formula	symmetry	case	functional	result
Ca2Y4Ag3	Amm2	-	DFT (r2SCAN)	energy of formation -0.14 eV/atom
Mg4Au3Ge	P4/mmm	neutral V_Au (next to 6 Au and 8 Mg), 32-atom cell, from the pure elements	DFT-PBEsol	defect formation energy 1.14 eV